Relaxed structures from a DFT study of the reaction Bi (adatom) + Si (top layer) → Bi (top layer) + Si (adatom) (incorporation of an adatom) on clean Si(001)-2×1, strained by +3.0% in its plane

They can include metastable forms and reference structures, such as a clean host or a free molecule. Learned potentials proposed many of the starting structures, and made any amorphous part.

A slab (BiH32Si112, net moment 1 μB), relaxed in r2SCAN+rVV10 with the first 64 atoms held:
145
Lattice="15.836 0 0 0 15.836 0 0 0 25" pbc="T T F"
H 1.98 0.826 6
H 5.939 0.826 6
H 9.898 0.826 6
H 13.857 0.826 6
H 1.98 3.134 6
H 5.939 3.134 6
H 9.898 3.134 6
H 13.857 3.134 6
H 1.98 4.785 6
H 5.939 4.785 6
H 9.898 4.785 6
H 13.857 4.785 6
H 1.98 7.093 6
H 5.939 7.093 6
H 9.898 7.093 6
H 13.857 7.093 6
H 1.98 8.743 6
H 5.939 8.743 6
H 9.898 8.743 6
H 13.857 8.743 6
H 1.98 11.052 6
H 5.939 11.052 6
H 9.898 11.052 6
H 13.857 11.052 6
H 1.98 12.703 6
H 5.939 12.703 6
H 9.898 12.703 6
H 13.857 12.703 6
H 1.98 15.011 6
H 5.939 15.011 6
H 9.898 15.011 6
H 13.857 15.011 6
Si 1.98 1.98 6.942
Si 5.939 1.98 6.942
Si 9.898 1.98 6.942
Si 13.857 1.98 6.942
Si 1.98 5.939 6.942
Si 5.939 5.939 6.942
Si 9.898 5.939 6.942
Si 13.857 5.939 6.942
Si 1.98 9.898 6.942
Si 5.939 9.898 6.942
Si 9.898 9.898 6.942
Si 13.857 9.898 6.942
Si 1.98 13.857 6.942
Si 5.939 13.857 6.942
Si 9.898 13.857 6.942
Si 13.857 13.857 6.942
Si 0 1.98 8.273
Si 3.959 1.98 8.273
Si 7.918 1.98 8.273
Si 11.877 1.98 8.273
Si 0 5.939 8.273
Si 3.959 5.939 8.273
Si 7.918 5.939 8.273
Si 11.877 5.939 8.273
Si 0 9.898 8.273
Si 3.959 9.898 8.273
Si 7.918 9.898 8.273
Si 11.877 9.898 8.273
Si 0 13.857 8.273
Si 3.959 13.857 8.273
Si 7.918 13.857 8.273
Si 11.877 13.857 8.273
Si 3.971 0.005 9.609
Si 7.854 0.002 9.601
Si 11.895 0 9.601
Si 15.807 0.01 9.619
Si 7.919 3.949 9.587
Si 3.992 3.956 9.594
Si 11.913 3.958 9.596
Si 15.81 3.956 9.596
Si 3.979 7.918 9.593
Si 7.894 7.93 9.577
Si 11.899 7.921 9.593
Si 15.79 7.918 9.596
Si 3.999 11.874 9.606
Si 7.894 11.872 9.616
Si 11.915 11.876 9.602
Si 15.832 11.871 9.613
Si 1.981 3.962 10.838
Si 1.961 7.914 10.829
Si 9.887 7.921 10.827
Si 9.865 15.834 10.817
Si 1.978 0.031 10.883
Si 9.918 3.965 10.853
Si 2.011 11.847 10.874
Si 9.914 11.868 10.857
Si 5.902 0.006 11.043
Si 13.84 0.002 11.03
Si 5.97 3.922 10.967
Si 13.86 3.948 11.006
Si 5.952 7.948 10.971
Si 13.835 7.921 11.014
Si 5.939 11.876 11.042
Si 13.872 11.885 11.013
Si 9.885 1.968 12.112
Si 1.914 5.941 12.097
Si 9.897 5.963 12.124
Si 9.906 9.872 12.133
Si 2.004 13.856 12.131
Si 9.887 13.865 12.116
Si 1.995 2.026 12.182
Si 5.994 5.931 12.233
Si 2.016 9.85 12.164
Si 5.937 1.994 12.431
Si 13.836 1.982 12.409
Si 13.806 5.929 12.365
Si 5.909 9.886 12.423
Si 13.839 9.908 12.385
Si 5.937 13.86 12.428
Si 13.85 13.856 12.407
Si 3.926 5.949 13.356
Si 8.035 1.839 13.631
Si 0.094 1.973 13.623
Si 11.742 2.063 13.622
Si 0.04 5.938 13.565
Si 8 5.915 13.552
Si 11.743 5.864 13.602
Si 0.087 9.847 13.597
Si 8.019 9.912 13.578
Si 11.759 9.971 13.611
Si 3.842 13.768 13.643
Si 11.752 13.779 13.62
Si 0.121 13.91 13.604
Si 8.036 13.992 13.636
Si 3.861 2.13 13.706
Si 3.833 9.837 13.713
Si 10.854 0.001 14.332
Si 8.917 3.894 14.275
Si 1.032 11.862 14.334
Si 8.93 11.941 14.292
Si 3.028 0.027 14.4
Si 11.184 7.916 14.596
Si 0.739 3.988 14.656
Si 0.766 7.873 14.684
Si 0.778 0.02 14.774
Si 3.108 4.164 14.798
Si 3.143 7.757 14.779
Si 11.133 3.964 14.935
Si 3.243 11.832 14.913
Si 11.151 11.877 14.934
Si 8.624 -0.001 15.037
Bi 8.558 7.898 15.338
Si 4.362 5.95 15.734

A slab (BiH32Si112, net moment 1 μB), relaxed in r2SCAN+rVV10 with the first 64 atoms held:
145
Lattice="15.836 0 0 0 15.836 0 0 0 25" pbc="T T F"
H 1.98 0.826 6
H 5.939 0.826 6
H 9.898 0.826 6
H 13.857 0.826 6
H 1.98 3.134 6
H 5.939 3.134 6
H 9.898 3.134 6
H 13.857 3.134 6
H 1.98 4.785 6
H 5.939 4.785 6
H 9.898 4.785 6
H 13.857 4.785 6
H 1.98 7.093 6
H 5.939 7.093 6
H 9.898 7.093 6
H 13.857 7.093 6
H 1.98 8.743 6
H 5.939 8.743 6
H 9.898 8.743 6
H 13.857 8.743 6
H 1.98 11.052 6
H 5.939 11.052 6
H 9.898 11.052 6
H 13.857 11.052 6
H 1.98 12.703 6
H 5.939 12.703 6
H 9.898 12.703 6
H 13.857 12.703 6
H 1.98 15.011 6
H 5.939 15.011 6
H 9.898 15.011 6
H 13.857 15.011 6
Si 1.98 1.98 6.942
Si 5.939 1.98 6.942
Si 9.898 1.98 6.942
Si 13.857 1.98 6.942
Si 1.98 5.939 6.942
Si 5.939 5.939 6.942
Si 9.898 5.939 6.942
Si 13.857 5.939 6.942
Si 1.98 9.898 6.942
Si 5.939 9.898 6.942
Si 9.898 9.898 6.942
Si 13.857 9.898 6.942
Si 1.98 13.857 6.942
Si 5.939 13.857 6.942
Si 9.898 13.857 6.942
Si 13.857 13.857 6.942
Si 0 1.98 8.273
Si 3.959 1.98 8.273
Si 7.918 1.98 8.273
Si 11.877 1.98 8.273
Si 0 5.939 8.273
Si 3.959 5.939 8.273
Si 7.918 5.939 8.273
Si 11.877 5.939 8.273
Si 0 9.898 8.273
Si 3.959 9.898 8.273
Si 7.918 9.898 8.273
Si 11.877 9.898 8.273
Si 0 13.857 8.273
Si 3.959 13.857 8.273
Si 7.918 13.857 8.273
Si 11.877 13.857 8.273
Si 11.898 0 9.592
Si 3.997 3.955 9.596
Si 7.908 3.961 9.608
Si 11.916 3.963 9.611
Si 15.814 3.957 9.601
Si 3.976 7.917 9.597
Si 7.881 7.925 9.607
Si 11.893 7.923 9.607
Si 15.797 7.914 9.592
Si 4.014 11.88 9.591
Si 7.9 11.876 9.603
Si 11.921 11.875 9.602
Si 15.824 11.881 9.598
Si 3.975 15.832 9.602
Si 7.866 15.832 9.592
Si 15.788 15.834 9.6
Si 9.88 0 10.809
Si 1.993 3.954 10.837
Si 1.961 7.923 10.836
Si 2.013 11.879 10.821
Si 9.915 11.866 10.842
Si 1.956 15.823 10.837
Si 9.916 3.993 10.869
Si 9.884 7.95 10.864
Si 5.95 3.948 11.013
Si 13.873 3.954 11.031
Si 5.919 7.919 11.012
Si 13.85 7.909 11.004
Si 5.955 11.879 11.022
Si 13.879 11.877 11.015
Si 5.919 15.82 11.023
Si 13.832 15.827 11.022
Si 1.955 1.976 12.115
Si 9.876 1.979 12.107
Si 1.96 5.933 12.118
Si 1.99 9.905 12.105
Si 1.983 13.846 12.117
Si 9.87 13.862 12.086
Si 9.894 5.984 12.165
Si 9.9 9.919 12.168
Si 5.952 1.962 12.394
Si 13.852 1.962 12.405
Si 5.942 5.931 12.375
Si 13.857 5.942 12.4
Si 5.914 9.896 12.391
Si 13.895 9.889 12.365
Si 13.857 13.847 12.41
Si 5.944 13.85 12.424
Si 8.032 1.85 13.625
Si 0.108 1.867 13.617
Si 3.85 1.98 13.582
Si 11.749 2.033 13.601
Si 3.854 5.919 13.581
Si 11.772 5.927 13.622
Si 0.108 6.039 13.612
Si 8.004 5.984 13.617
Si 0.132 9.817 13.602
Si 11.828 9.896 13.578
Si 3.835 10.02 13.624
Si 8 9.967 13.589
Si 3.841 13.734 13.637
Si 11.73 13.811 13.601
Si 0.119 13.933 13.625
Si 8.072 13.962 13.608
Si 10.799 0.001 14.347
Si 8.864 3.93 14.297
Si 2.932 7.964 14.299
Si 1.021 11.876 14.317
Si 2.92 15.779 14.313
Si 0.807 3.954 14.431
Si 3.097 3.951 14.634
Si 8.582 11.943 14.727
Si 11.096 3.97 14.797
Si 11.283 7.937 14.768
Si 11.17 11.827 14.787
Si 0.714 7.932 14.945
Si 3.249 11.874 15.026
Si 0.699 15.818 14.974
Si 8.58 15.823 15.013
Bi 8.635 8.012 15.417
Si 9.785 10.959 16.409

A slab (BiH32Si112, net moment 1 μB), relaxed in r2SCAN+rVV10 with the first 64 atoms held:
145
Lattice="15.836 0 0 0 15.836 0 0 0 25" pbc="T T F"
H 1.98 0.826 6
H 5.939 0.826 6
H 9.898 0.826 6
H 13.857 0.826 6
H 1.98 3.134 6
H 5.939 3.134 6
H 9.898 3.134 6
H 13.857 3.134 6
H 1.98 4.785 6
H 5.939 4.785 6
H 9.898 4.785 6
H 13.857 4.785 6
H 1.98 7.093 6
H 5.939 7.093 6
H 9.898 7.093 6
H 13.857 7.093 6
H 1.98 8.743 6
H 5.939 8.743 6
H 9.898 8.743 6
H 13.857 8.743 6
H 1.98 11.052 6
H 5.939 11.052 6
H 9.898 11.052 6
H 13.857 11.052 6
H 1.98 12.703 6
H 5.939 12.703 6
H 9.898 12.703 6
H 13.857 12.703 6
H 1.98 15.011 6
H 5.939 15.011 6
H 9.898 15.011 6
H 13.857 15.011 6
Si 1.98 1.98 6.942
Si 5.939 1.98 6.942
Si 9.898 1.98 6.942
Si 13.857 1.98 6.942
Si 1.98 5.939 6.942
Si 5.939 5.939 6.942
Si 9.898 5.939 6.942
Si 13.857 5.939 6.942
Si 1.98 9.898 6.942
Si 5.939 9.898 6.942
Si 9.898 9.898 6.942
Si 13.857 9.898 6.942
Si 1.98 13.857 6.942
Si 5.939 13.857 6.942
Si 9.898 13.857 6.942
Si 13.857 13.857 6.942
Si 0 1.98 8.273
Si 3.959 1.98 8.273
Si 7.918 1.98 8.273
Si 11.877 1.98 8.273
Si 0 5.939 8.273
Si 3.959 5.939 8.273
Si 7.918 5.939 8.273
Si 11.877 5.939 8.273
Si 0 9.898 8.273
Si 3.959 9.898 8.273
Si 7.918 9.898 8.273
Si 11.877 9.898 8.273
Si 0 13.857 8.273
Si 3.959 13.857 8.273
Si 7.918 13.857 8.273
Si 11.877 13.857 8.273
Si 7.897 0.001 9.59
Si 11.925 0.001 9.595
Si 3.963 3.972 9.579
Si 7.893 3.965 9.601
Si 11.906 3.964 9.598
Si 15.804 3.962 9.593
Si 4.022 7.915 9.602
Si 7.896 7.913 9.608
Si 11.903 7.908 9.616
Si 15.821 7.919 9.603
Si 3.989 11.877 9.608
Si 7.886 11.875 9.613
Si 11.881 11.882 9.619
Si 15.799 11.876 9.598
Si 3.968 15.824 9.578
Si 15.815 15.834 9.597
Si 9.915 0.01 10.825
Si 1.968 3.987 10.842
Si 2.015 7.92 10.824
Si 1.97 11.851 10.842
Si 1.983 15.833 10.849
Si 9.906 3.978 10.856
Si 9.89 7.885 10.871
Si 9.872 11.884 10.897
Si 5.906 3.999 10.963
Si 13.859 3.966 11.002
Si 5.967 7.91 11.049
Si 13.87 7.918 11.02
Si 5.938 11.875 11.038
Si 13.845 11.875 11.012
Si 5.915 15.805 10.956
Si 13.876 15.834 11.017
Si 1.964 1.989 12.115
Si 9.963 1.984 12.098
Si 1.99 5.958 12.115
Si 1.986 9.88 12.12
Si 9.864 9.867 12.15
Si 1.953 13.845 12.116
Si 5.882 1.982 12.217
Si 9.868 5.917 12.198
Si 9.864 13.905 12.164
Si 13.906 1.991 12.371
Si 5.939 5.915 12.434
Si 13.877 5.938 12.387
Si 5.936 9.898 12.429
Si 13.865 9.899 12.392
Si 13.877 13.848 12.392
Si 5.971 13.874 12.405
Si 7.946 1.954 13.349
Si 0.131 2.045 13.611
Si 3.889 2.02 13.559
Si 11.833 1.988 13.568
Si 0.125 5.867 13.609
Si 11.794 5.944 13.609
Si 3.842 6.071 13.641
Si 3.841 9.764 13.646
Si 11.768 9.848 13.603
Si 0.116 9.971 13.615
Si 8.029 9.964 13.632
Si 0.121 13.796 13.62
Si 3.868 13.818 13.571
Si 11.791 13.908 13.598
Si 8.014 5.789 13.694
Si 8.038 13.949 13.706
Si 2.907 0.006 14.222
Si 2.899 4.035 14.258
Si 1.021 7.919 14.318
Si 2.888 11.796 14.273
Si 10.858 11.889 14.344
Si 0.688 0.005 14.652
Si 11.116 0.049 14.692
Si 11.124 3.939 14.658
Si 8.736 0.17 14.784
Si 8.751 3.756 14.765
Si 11.196 7.894 14.803
Si 8.636 11.928 14.816
Si 0.694 3.964 14.93
Si 0.681 11.872 14.94
Si 3.252 7.916 15.049
Bi 8.505 7.897 15.368
Si 7.511 1.978 15.722

A slab (BiH32Si112, net moment 1 μB), relaxed in r2SCAN+rVV10 with the first 64 atoms held:
145
Lattice="15.836 0 0 0 15.836 0 0 0 25" pbc="T T F"
H 1.98 0.826 6
H 5.939 0.826 6
H 9.898 0.826 6
H 13.857 0.826 6
H 1.98 3.134 6
H 5.939 3.134 6
H 9.898 3.134 6
H 13.857 3.134 6
H 1.98 4.785 6
H 5.939 4.785 6
H 9.898 4.785 6
H 13.857 4.785 6
H 1.98 7.093 6
H 5.939 7.093 6
H 9.898 7.093 6
H 13.857 7.093 6
H 1.98 8.743 6
H 5.939 8.743 6
H 9.898 8.743 6
H 13.857 8.743 6
H 1.98 11.052 6
H 5.939 11.052 6
H 9.898 11.052 6
H 13.857 11.052 6
H 1.98 12.703 6
H 5.939 12.703 6
H 9.898 12.703 6
H 13.857 12.703 6
H 1.98 15.011 6
H 5.939 15.011 6
H 9.898 15.011 6
H 13.857 15.011 6
Si 1.98 1.98 6.942
Si 5.939 1.98 6.942
Si 9.898 1.98 6.942
Si 13.857 1.98 6.942
Si 1.98 5.939 6.942
Si 5.939 5.939 6.942
Si 9.898 5.939 6.942
Si 13.857 5.939 6.942
Si 1.98 9.898 6.942
Si 5.939 9.898 6.942
Si 9.898 9.898 6.942
Si 13.857 9.898 6.942
Si 1.98 13.857 6.942
Si 5.939 13.857 6.942
Si 9.898 13.857 6.942
Si 13.857 13.857 6.942
Si 0 1.98 8.273
Si 3.959 1.98 8.273
Si 7.918 1.98 8.273
Si 11.877 1.98 8.273
Si 0 5.939 8.273
Si 3.959 5.939 8.273
Si 7.918 5.939 8.273
Si 11.877 5.939 8.273
Si 0 9.898 8.273
Si 3.959 9.898 8.273
Si 7.918 9.898 8.273
Si 11.877 9.898 8.273
Si 0 13.857 8.273
Si 3.959 13.857 8.273
Si 7.918 13.857 8.273
Si 11.877 13.857 8.273
Si 3.975 0.002 9.594
Si 7.871 -0.001 9.599
Si 11.897 -0.001 9.59
Si 15.816 0.012 9.576
Si 3.999 3.958 9.594
Si 7.919 3.955 9.62
Si 11.908 3.959 9.619
Si 15.806 3.957 9.612
Si 3.978 7.917 9.604
Si 7.89 7.926 9.618
Si 11.899 7.922 9.606
Si 15.777 7.921 9.599
Si 3.995 11.876 9.588
Si 7.893 11.872 9.598
Si 11.906 11.874 9.602
Si 15.832 11.865 9.581
Si 1.967 0.003 10.835
Si 1.995 3.969 10.836
Si 1.948 7.917 10.822
Si 1.998 11.865 10.835
Si 9.883 15.825 10.829
Si 9.923 3.954 10.909
Si 9.904 7.944 10.871
Si 9.894 11.863 10.855
Si 5.91 0.002 11.016
Si 13.872 0.03 10.963
Si 5.951 3.961 11.009
Si 13.856 3.957 11.047
Si 5.924 7.918 11.03
Si 13.832 7.925 11.039
Si 13.89 11.843 10.97
Si 5.937 11.871 10.998
Si 1.994 1.98 12.117
Si 1.972 5.947 12.113
Si 1.969 9.887 12.111
Si 1.982 13.857 12.11
Si 9.832 13.852 12.106
Si 9.929 1.928 12.168
Si 9.916 5.971 12.167
Si 9.919 9.915 12.18
Si 13.913 13.858 12.235
Si 5.916 1.988 12.39
Si 13.829 1.958 12.421
Si 5.925 5.93 12.4
Si 13.862 5.945 12.424
Si 5.916 9.908 12.395
Si 13.857 9.914 12.425
Si 5.884 13.844 12.369
Si 11.846 13.864 13.36
Si 8.002 1.909 13.594
Si 0.101 1.963 13.584
Si 3.837 2.083 13.617
Si 3.832 5.859 13.617
Si 8.021 5.947 13.602
Si 11.773 5.936 13.647
Si 0.122 6.061 13.635
Si 0.117 9.775 13.628
Si 8.014 9.943 13.578
Si 3.827 9.982 13.616
Si 3.822 13.748 13.607
Si 0.081 13.869 13.565
Si 7.953 13.868 13.571
Si 11.757 1.887 13.711
Si 11.778 9.999 13.69
Si 1.025 4.007 14.311
Si 2.937 7.92 14.316
Si 1.008 11.831 14.296
Si 8.903 3.921 14.352
Si 3.134 15.832 14.429
Si 8.671 11.923 14.635
Si 0.844 15.827 14.631
Si 8.677 15.789 14.697
Si 11.133 3.933 14.778
Si 11.228 7.959 14.783
Si 11.042 12.054 14.785
Si 11.057 15.656 14.799
Si 3.245 3.973 14.962
Si 0.71 7.92 15.027
Si 3.226 11.867 14.957
Bi 8.545 7.952 15.364
Si 12.291 13.842 15.73

A slab (BiH32Si112, net moment 1 μB), relaxed in r2SCAN+rVV10 with the first 64 atoms held:
145
Lattice="15.836 0 0 0 15.836 0 0 0 25" pbc="T T F"
H 1.98 0.826 6
H 5.939 0.826 6
H 9.898 0.826 6
H 13.857 0.826 6
H 1.98 3.134 6
H 5.939 3.134 6
H 9.898 3.134 6
H 13.857 3.134 6
H 1.98 4.785 6
H 5.939 4.785 6
H 9.898 4.785 6
H 13.857 4.785 6
H 1.98 7.093 6
H 5.939 7.093 6
H 9.898 7.093 6
H 13.857 7.093 6
H 1.98 8.743 6
H 5.939 8.743 6
H 9.898 8.743 6
H 13.857 8.743 6
H 1.98 11.052 6
H 5.939 11.052 6
H 9.898 11.052 6
H 13.857 11.052 6
H 1.98 12.703 6
H 5.939 12.703 6
H 9.898 12.703 6
H 13.857 12.703 6
H 1.98 15.011 6
H 5.939 15.011 6
H 9.898 15.011 6
H 13.857 15.011 6
Si 1.98 1.98 6.942
Si 5.939 1.98 6.942
Si 9.898 1.98 6.942
Si 13.857 1.98 6.942
Si 1.98 5.939 6.942
Si 5.939 5.939 6.942
Si 9.898 5.939 6.942
Si 13.857 5.939 6.942
Si 1.98 9.898 6.942
Si 5.939 9.898 6.942
Si 9.898 9.898 6.942
Si 13.857 9.898 6.942
Si 1.98 13.857 6.942
Si 5.939 13.857 6.942
Si 9.898 13.857 6.942
Si 13.857 13.857 6.942
Si 0 1.98 8.273
Si 3.959 1.98 8.273
Si 7.918 1.98 8.273
Si 11.877 1.98 8.273
Si 0 5.939 8.273
Si 3.959 5.939 8.273
Si 7.918 5.939 8.273
Si 11.877 5.939 8.273
Si 0 9.898 8.273
Si 3.959 9.898 8.273
Si 7.918 9.898 8.273
Si 11.877 9.898 8.273
Si 0 13.857 8.273
Si 3.959 13.857 8.273
Si 7.918 13.857 8.273
Si 11.877 13.857 8.273
Si 7.905 0.003 9.601
Si 11.926 0.007 9.598
Si 15.821 0 9.596
Si 3.97 3.959 9.598
Si 7.873 3.962 9.603
Si 11.892 3.957 9.606
Si 15.779 3.957 9.593
Si 4.007 7.919 9.602
Si 7.895 7.917 9.595
Si 11.924 7.915 9.596
Si 15.819 7.914 9.604
Si 3.983 11.88 9.603
Si 7.875 11.875 9.609
Si 11.888 11.878 9.608
Si 15.799 11.877 9.595
Si 3.999 15.832 9.59
Si 2 0.006 10.835
Si 9.923 0.028 10.841
Si 1.945 3.957 10.821
Si 9.878 3.971 10.849
Si 2.001 7.907 10.839
Si 9.913 7.919 10.82
Si 1.967 11.877 10.836
Si 9.875 11.876 10.863
Si 13.882 0.003 11.013
Si 13.837 3.941 11.027
Si 5.914 3.956 11.014
Si 5.96 7.92 11.027
Si 13.869 7.898 11.026
Si 5.924 11.883 11.037
Si 13.848 11.88 11.01
Si 5.948 15.827 10.999
Si 1.968 1.985 12.109
Si 9.93 2.002 12.147
Si 1.972 5.927 12.113
Si 9.896 5.96 12.116
Si 2.002 9.898 12.116
Si 9.878 9.876 12.134
Si 2.004 13.855 12.117
Si 9.918 13.881 12.127
Si 5.9 1.96 12.365
Si 13.861 1.962 12.414
Si 5.933 5.928 12.398
Si 13.859 5.913 12.416
Si 5.949 9.901 12.415
Si 13.858 9.893 12.375
Si 5.953 13.879 12.412
Si 13.846 13.86 12.384
Si 3.827 1.895 13.607
Si 11.773 1.911 13.634
Si 7.974 2.013 13.584
Si 0.119 2.094 13.629
Si 0.121 5.808 13.637
Si 8.049 5.927 13.571
Si 11.738 5.936 13.606
Si 3.838 6.011 13.613
Si 3.853 9.797 13.612
Si 0.111 9.908 13.584
Si 11.777 9.853 13.598
Si 8.045 9.995 13.614
Si 0.106 13.846 13.579
Si 8.055 13.853 13.63
Si 3.855 13.965 13.616
Si 11.78 14.001 13.625
Si 1.033 0.048 14.307
Si 2.938 3.954 14.314
Si 1.029 7.862 14.308
Si 10.901 11.928 14.308
Si 8.998 0.057 14.389
Si 3.153 11.88 14.434
Si 0.862 11.88 14.634
Si 11.197 3.92 14.78
Si 8.585 3.95 14.753
Si 11.183 7.903 14.801
Si 8.674 11.92 14.852
Si 3.253 0.014 14.962
Si 0.712 3.949 15.027
Si 3.252 7.902 14.95
Si 11.244 0.03 15.055
Bi 8.494 7.931 15.35
Si 9.859 2.957 16.38

A slab (BiH32Si112, net moment 1 μB), relaxed in r2SCAN+rVV10 with the first 64 atoms held:
145
Lattice="15.836 0 0 0 15.836 0 0 0 25" pbc="T T F"
H 1.98 0.826 6
H 5.939 0.826 6
H 9.898 0.826 6
H 13.857 0.826 6
H 1.98 3.134 6
H 5.939 3.134 6
H 9.898 3.134 6
H 13.857 3.134 6
H 1.98 4.785 6
H 5.939 4.785 6
H 9.898 4.785 6
H 13.857 4.785 6
H 1.98 7.093 6
H 5.939 7.093 6
H 9.898 7.093 6
H 13.857 7.093 6
H 1.98 8.743 6
H 5.939 8.743 6
H 9.898 8.743 6
H 13.857 8.743 6
H 1.98 11.052 6
H 5.939 11.052 6
H 9.898 11.052 6
H 13.857 11.052 6
H 1.98 12.703 6
H 5.939 12.703 6
H 9.898 12.703 6
H 13.857 12.703 6
H 1.98 15.011 6
H 5.939 15.011 6
H 9.898 15.011 6
H 13.857 15.011 6
Si 1.98 1.98 6.942
Si 5.939 1.98 6.942
Si 9.898 1.98 6.942
Si 13.857 1.98 6.942
Si 1.98 5.939 6.942
Si 5.939 5.939 6.942
Si 9.898 5.939 6.942
Si 13.857 5.939 6.942
Si 1.98 9.898 6.942
Si 5.939 9.898 6.942
Si 9.898 9.898 6.942
Si 13.857 9.898 6.942
Si 1.98 13.857 6.942
Si 5.939 13.857 6.942
Si 9.898 13.857 6.942
Si 13.857 13.857 6.942
Si 0 1.98 8.273
Si 3.959 1.98 8.273
Si 7.918 1.98 8.273
Si 11.877 1.98 8.273
Si 0 5.939 8.273
Si 3.959 5.939 8.273
Si 7.918 5.939 8.273
Si 11.877 5.939 8.273
Si 0 9.898 8.273
Si 3.959 9.898 8.273
Si 7.918 9.898 8.273
Si 11.877 9.898 8.273
Si 0 13.857 8.273
Si 3.959 13.857 8.273
Si 7.918 13.857 8.273
Si 11.877 13.857 8.273
Si 3.996 0 9.601
Si 11.929 -0.001 9.593
Si 15.821 0 9.605
Si 3.975 3.96 9.605
Si 7.889 3.959 9.601
Si 11.892 3.958 9.601
Si 15.802 3.961 9.607
Si 4.004 7.919 9.598
Si 7.896 7.922 9.597
Si 11.917 7.92 9.598
Si 15.811 7.919 9.596
Si 3.98 11.879 9.595
Si 7.872 11.872 9.602
Si 11.894 11.875 9.607
Si 15.787 11.877 9.593
Si 7.896 15.834 9.599
Si 1.991 7.921 10.821
Si 9.909 7.92 10.831
Si 1.962 11.877 10.817
Si 9.876 11.86 10.846
Si 9.921 15.832 10.817
Si 1.997 0.01 10.852
Si 1.969 3.982 10.864
Si 9.888 3.978 10.859
Si 5.934 3.943 11.005
Si 13.84 3.944 11.012
Si 5.955 7.923 11.021
Si 13.867 7.921 11.018
Si 5.916 11.874 11.023
Si 13.844 11.88 11.025
Si 5.947 15.826 11.021
Si 13.875 15.828 11.025
Si 1.987 1.997 12.145
Si 9.922 1.972 12.108
Si 1.984 5.975 12.139
Si 9.893 5.965 12.142
Si 1.959 9.897 12.087
Si 9.869 9.877 12.129
Si 1.963 13.852 12.113
Si 9.898 13.857 12.106
Si 5.922 1.967 12.398
Si 13.838 1.968 12.404
Si 5.958 5.922 12.365
Si 13.846 5.928 12.371
Si 5.946 9.902 12.414
Si 13.886 9.901 12.405
Si 5.936 13.851 12.409
Si 13.856 13.852 12.417
Si 3.838 1.937 13.635
Si 11.747 1.878 13.62
Si 0.092 2.03 13.611
Si 8.024 1.972 13.58
Si 8.025 5.921 13.589
Si 0.085 5.971 13.586
Si 3.889 5.965 13.574
Si 11.776 5.964 13.604
Si 3.82 9.867 13.593
Si 11.778 9.859 13.594
Si 0.166 9.979 13.614
Si 8.044 9.996 13.616
Si 0.116 13.748 13.63
Si 8.037 13.769 13.617
Si 3.832 13.926 13.609
Si 11.752 13.949 13.619
Si 2.891 11.89 14.339
Si 10.84 11.893 14.315
Si 0.984 15.818 14.333
Si 8.964 15.797 14.329
Si 8.769 3.941 14.598
Si 11.066 3.934 14.558
Si 3.147 3.98 14.603
Si 0.822 4.009 14.698
Si 0.668 7.944 14.753
Si 3.262 7.892 14.798
Si 11.186 7.919 14.799
Si 3.213 0.001 14.876
Si 8.616 11.887 14.94
Si 0.674 11.864 15.002
Si 11.185 15.826 14.981
Bi 8.489 7.941 15.343
Si 1.911 6.94 16.398
